First-principles data

crystal; space group; system; functional; remark; result
AlMn8Ti3; P3m1; -; LAK; -; density of electronic states g(E) within roughly 0.4 eV on either side of the Fermi level 1.020 states/eV per atom
Au2SnH8; P-1; +0.8% [100] uniaxial strain; LDA; doubtful: the average over energy may be far from the value at the Fermi level itself, and can even change the other way; density of electronic states g(E) within roughly 0.4 eV on either side of the Fermi level 0.052 states/eV per atom
Ni3ZnO4; Pm-3n; -; r2SCAN; -; density of electronic states g(E) within roughly 0.4 eV on either side of the Fermi level 0.275 states/eV per atom
Al3B3Sb4As2; P3m1; (0001) in-plane biaxial strain of -2.4%; AM05; -; "density of electronic states g(E) within roughly 0.4 eV on either side of the Fermi level 0.181 states/eV per atom; E_strained − E_unstrained 7.419 meV/atom; half-trace of the in-plane stress tensor (compression negative) -2.605 GPa"
HfTa2Co3Zn6; Cmm2; -; HSE06; -; density of electronic states g(E) within roughly 0.4 eV on either side of the Fermi level 0.384 states/eV per atom
Mn5B2; C2/c; using the Mn5C2 cell parameters; r2SCAN; -; density of electronic states g(E) within roughly 0.4 eV on either side of the Fermi level 1.007 states/eV per atom
SnCuZr; Pnma; -; r2SCAN; -; density of electronic states g(E) within roughly 0.4 eV on either side of the Fermi level 0.420 states/eV per atom
In3NAs2; P3m1; at 2 gigapascals; HSE06; -; density of electronic states g(E) within roughly 0.4 eV on either side of the Fermi level 0.071 states/eV per atom
Pt5CrP; P4/mmm; collinear up-up-down state; r2SCAN; -; "density of electronic states g(E) within roughly 0.4 eV on either side of the Fermi level 0.688 states/eV per atom; spin polarization near the Fermi level 22.45 %; highest spin magnetic moment among all atomic sites 3.421 μ_B; energy relative to the ferromagnetically initialized state 90.07 meV per Cr atom"
VHfSi4C6; Cm; -; LDA; -; "density of electronic states g(E) within roughly 0.4 eV on either side of the Fermi level 0.322 states/eV per atom; spin polarization near the Fermi level 36.18 %; highest spin magnetic moment among all atomic sites 0.520 μ_B"
Ni2VTiSi4; I4/mmm; -; PBEsol; -; "density of electronic states g(E) within roughly 0.4 eV on either side of the Fermi level 0.633 states/eV per atom; relative energy vs. the P4/mmm ordering with 33% heteroatomic pairs 11.56 meV/atom"
Mn13CoIr2; P4/mmm; -; PBEsol; doubtful; "density of electronic states g(E) within roughly 0.4 eV on either side of the Fermi level 1.074 states/eV per atom; spin polarization near the Fermi level -1.71 %; highest spin magnetic moment among all atomic sites 2.096 μ_B"
InCu6Y6Ge2; C2/m; -; PBEsol; -; density of electronic states g(E) within roughly 0.4 eV on either side of the Fermi level 0.651 states/eV per atom
TiSb4; Ibam; on the lattice of TiBi4; rVV10; -; density of electronic states g(E) within roughly 0.4 eV on either side of the Fermi level 0.718 states/eV per atom
InB5N3P3; Cm; -; PBEsol; -; density of electronic states g(E) within roughly 0.4 eV on either side of the Fermi level 0.075 states/eV per atom
PtRu3Hf8; P4/mmm; -; r2SCAN; -; "density of electronic states g(E) within roughly 0.4 eV on either side of the Fermi level 0.838 states/eV per atom; GH 75.30 GPa; Hill-averaged Young's modulus 194.8 GPa; elastic constant C11 285.2 GPa; elastic constant C12 88.93 GPa; elastic constant C13 114.0 GPa"